Computed values

* iridium monosilicide [Pnma, #62], V_Ir–I complex: RPBE on rescaled r²SCAN geometries (remark: not checked against measurements; the lowest interstitial has a host atom off its site, which may take a high barrier to reach; the small cell strains the interstitial, raising its energy) log₁₀(N_vac/N_host) for a trapped I fraction of 0.5 at T = 100 °C -29.1, log₁₀(N_vac/N_host) for a trapped I fraction of 0.5 at T = 400 °C -16.1, log₁₀(N_vac/N_host) for a trapped I fraction of 0.5 at T = 800 °C -10.0